Simulation summary

Within transition-state theory on r2SCAN+rVV10, the reaction [C4H9S]* + MoO2Br2 → Br* + [C4H9S]MoO2Br* at a full inhibitor layer of butanethiol (bound by BuSH → C4H9S* + ½ H2; 6.1 per nm²), less one molecule per cell, on bare W(110) (1.48 nm² cell, gas at 10 Pa) (remark: not checked against measurements; from a constrained structure, not a true saddle; the reference layer relaxed to a lower form; the top may be a constrained point on the way into the layer; with estimated vibrations) is found to have a log10 of the back-reaction rate constant in s⁻¹ at 400 °C of -11.4 and a base-10 logarithm of the reactive sticking coefficient, 400 °C of -1.9.
Within transition-state theory on rev-vdW-DF2//r2SCAN+rVV10, the reaction [CH3S]* + HfCl4 → Cl* + [CH3S]HfCl3 at a full inhibitor layer of methanethiol (bound by MeSH + OH* → CH3S* + H2O; 3.3 per nm²), less one molecule per cell, on non-crystalline HfO2 with 6.7 surface OH groups per square nanometer (1.19 nm² cell, gas at 10 Pa) (remark: not checked against measurements; from a constrained structure, not a true saddle; in the adsorbed product the ligand only bridges to the surface; one patch of a glass that a learned potential made; the true top may be higher; with estimated vibrations) is found to have a log10 of the back-reaction rate constant in s⁻¹ at 250 °C of 6.9.
The reaction Ru(tmm)(CO)3 → Ru(CO)3* + tmm* (Ru(tmm)(CO)3 = tricarbonyl(trimethylenemethane)ruthenium) on clean Cu(110) (1.08 nm² cell, gas at 10 Pa) was studied in transition-state theory on r2SCAN+rVV10 (remark: this method missed its lab check on sticking probabilities; a higher saddle may lie on the way; crowded by its periodic images), where its log10 of the back-reaction rate constant in s⁻¹ at 250 °C equals 5.2.
Within transition-state theory on optB88-vdW//r2SCAN+rVV10, the reaction [C6H6N]* + MoCl5 → Cl* + [C6H6N]MoCl4* at a full inhibitor layer of aniline (bound by aniline → C6H6N* + ½ H2; 3.3 per nm²) on clean Ru(10-10) (0.92 nm² cell, gas at 10 Pa) (remark: not checked against measurements; each molecule is taken to wait as the bound ion; its electronic state is in doubt; r2SCAN+rVV10's magnetism here may be an artefact; with estimated vibrations) is found to have a log10 of the back-reaction rate constant in s⁻¹ at 400 °C of 10.0.
The reaction MoO2Br2 → MoO2Br* + Br* at a full inhibitor layer of acetylacetone (enol) (bound by Hacac → C5H7O2* + ½ H2; 3.4 per nm²), less one molecule per cell, on bare TiN(100) (1.78 nm² cell, gas at 10 Pa) was studied in transition-state theory on optB88-vdW//r2SCAN+rVV10 (remark: not checked against measurements; from a constrained structure, not a true saddle; the top may be a constrained point on the way into the layer; with estimated vibrations), where its log10 of the back-reaction rate constant in s⁻¹ at 400 °C equals -12.4 and its base-10 logarithm of the reactive sticking coefficient, 400 °C equals -0.2.
Within transition-state theory on HSE06-D3(BJ)//r2SCAN+rVV10, the reaction MoO2Cl2 → MoO2Cl* + Cl* on hydroxylated hexagonal La2O3(0001) (10.0 OH/nm²) (1.20 nm² cell, gas at 10 Pa) (remark: r2SCAN+rVV10 missed its lab check on sticking probabilities; a higher saddle may lie on the way; an unconfirmed saddle; other bonds change too; the product is barely a minimum; the slab has a lower form; the surface has many forms, and lower ones may exist; with estimated vibrations) is found to have a log10 of the back-reaction rate constant in s⁻¹ at 250 °C of 12.2.
Within transition-state theory on rev-vdW-DF2//r2SCAN+rVV10, the reaction C8H20NSi* + H2 → SiMe2(nBu)(NMe2) + H* at a full inhibitor layer of butyl(dimethylamino)dimethylsilane (bound by SiMe2(nBu)(NMe2) → SiC8H20N* + ½ H2; 2.0 per nm²) on clean Mo(110) (1.54 nm² cell, gas at 10 Pa) (remark: r2SCAN+rVV10 missed its lab check on layers' densities and losses; a barrierless path may exist; a higher saddle may lie on the way) is found to have a log10 of the back-reaction rate constant in s⁻¹ at 250 °C of 8.9 and a base-10 logarithm of the reactive sticking coefficient, 250 °C of -2.7.